Simulation summary

Within OFR2, a neutral indium monovacancy (next to 3 Ca, 6 In and 3 Pd) in intermetallic CaPdIn4 (P21/m) (24-atom supercell, referenced to the pure elements) (remark: doubtful: it includes the strain energy of another functional's geometry) is found to have a formation enthalpy of 1.62 eV.
Within AM05, a neutral tantalum monovacancy in titanium tantalum aluminum carbide (Ti5TaAl2C4) (P-3m1) (48-atom supercell, referenced to the pure elements) (remark: doubtful: it includes the strain energy of another functional's geometry) is found to have a formation enthalpy of 6.42 eV.
A neutral lanthanum monovacancy in intermetallic LaPt (Cmcm) (in the lanthanum-rich limit, using a cell of 24 atoms) was studied in OFR2 (remark: doubtful: it includes the strain energy of another functional's geometry), where its formation enthalpy equals 3.59 eV.
Within SevenNet-l3i5+D3(BJ) (machine-learned potential), a neutral sulfur antisite on the selenium site in ordered Rb2S0.5Se0.5 (P4/mmm) (48-atom supercell, referenced to the pure elements) is found to have a formation enthalpy of -0.09 eV.
Within mBEEF, a neutral selenium monovacancy in ordered Mg0.25Cd0.5Zn0.25Se (P-42m) (32-atom supercell, referenced to the pure elements) (remark: doubtful: it includes the strain energy of another functional's geometry) is found to have a formation enthalpy of 2.98 eV.
Neutral interstitial gallium in GaBPSb (P3m1) (36-atom supercell, referenced to the pure elements) was studied in r2SCAN+rVV10, where its formation enthalpy equals 3.88 eV.
Within DFT (r2SCAN), a neutral vanadium antisite on the tungsten site in tungsten titanium vanadium carbide (WTi2VC4) (R-3m) (32-atom supercell, referenced to the pure elements) is found to have a formation enthalpy of -1.27 eV.
A neutral aluminum monovacancy (next to 3 Ag and 9 Al) in intermetallic Ag3Al5 (P2/m) (in the silver-rich limit, using a cell of 32 atoms) was studied in DFT (LDA) (remark: doubtful: it includes the strain energy of another functional's geometry), where its formation enthalpy equals 0.87 eV.
Within rVV10, a neutral cadmium monovacancy in lead cadmium selenide (PbCdSe2) (R3m) (28-atom supercell, referenced to the pure elements) (remark: doubtful) is found to have a formation enthalpy of 2.60 eV.
A neutral magnesium monovacancy (next to 4 Ca and 8 Mg) in intermetallic CaMg5La2 (C2/m) (32-atom supercell, referenced to the pure elements) was studied in hybrid DFT (HSE06) (remark: doubtful: it includes the strain energy of another functional's geometry), where its formation enthalpy equals 1.60 eV.
A neutral O vacancy in Cu6BiO8 (Fm-3m) (30-atom cell, from the pure elements) was studied in hybrid DFT (HSE06) (remark: doubtful: it includes the strain energy of another functional's geometry), where its formation enthalpy equals 0.93 eV.
Neutral interstitial germanium in ordered GeS0.375Se0.625 (P1) (32-atom supercell, referenced to the pure elements) was studied in MACE-MPA-0 (machine-learned potential) (remark: doubtful: it includes the strain energy of another functional's geometry), where its formation enthalpy equals 1.90 eV.
A neutral C vacancy (next to 6 Mo) in CrMo3C2N2 (P3m1) (32-atom cell, from the pure elements) was studied in hybrid DFT (HSE06) (remark: doubtful: it includes the strain energy of another functional's geometry), where its formation enthalpy equals 1.98 eV.
A neutral palladium monovacancy (next to 4 Ni and 8 Pd) in intermetallic Pd3Ni (P4/mmm) (in the palladium-rich limit, using a cell of 32 atoms) was studied in DFT-PBEsol, where its formation enthalpy equals 1.69 eV.
A neutral Al vacancy (site 3 of 4) in Al (P31m) (54-atom cell, from the pure elements) was studied in hybrid DFT (HSE06) (remark: doubtful: it includes the strain energy of another functional's geometry), where its formation enthalpy equals 0.67 eV.
A neutral Mo vacancy (site 2 of 2) in ZrMoN2 (R-3) (48-atom cell, from the pure elements) was studied in DFT (r2SCAN) (remark: doubtful: a reported test of magnetic order or of stability may not show what is said of it), where its formation enthalpy equals 0.99 eV.
Within DFT (LDA), a neutral Se vacancy (site 3 of 3) in MgPb4Se5 (C2/m) (30-atom cell, from the pure elements) (remark: doubtful: the cell isn't fully relaxed) is found to have a formation enthalpy of 2.44 eV.
A neutral sulfur monovacancy in mercury tin sulfide (HgSnS) (P-1) (36-atom supercell, referenced to the pure elements) was studied in MS0 (remark: doubtful: it includes the strain energy of another functional's geometry), where its formation enthalpy equals 1.43 eV.
Within DFT (r2SCAN), a neutral copper monovacancy (12-fold site) in copper silicide (Cu2Si) (P-62m) (in the silicon-rich limit, using a cell of 27 atoms) is found to have a formation enthalpy of 0.24 eV.
A neutral Y interstitial in Y4FeGa12 (Im-3m) (34-atom cell, from the pure elements) was studied in hybrid DFT (HSE06) (remark: doubtful: it includes the strain energy of another functional's geometry), where its formation enthalpy equals 3.37 eV.
A neutral Se vacancy in Rb2FeSe2O6 (R-3m) (44-atom cell, from the pure elements) was studied in DFT-PBEsol, where its formation enthalpy equals 0.82 eV.
Within r2SCAN+D4, a neutral zinc monovacancy in ordered ZnIn1.5Al0.5O4 (R-3m) (28-atom supercell, referenced to the pure elements) is found to have a formation enthalpy of 6.84 eV.
Within DFT-PBEsol, a neutral oxygen monovacancy in Hg5O4Br2 (Ibam) (44-atom supercell, referenced to the pure elements) is found to have a formation enthalpy of 1.08 eV.
Within r2SCAN+D3(BJ), a neutral Bi vacancy in Sc4BiAs2 (P21/m) (28-atom cell, from the pure elements) is found to have a formation enthalpy of 3.55 eV.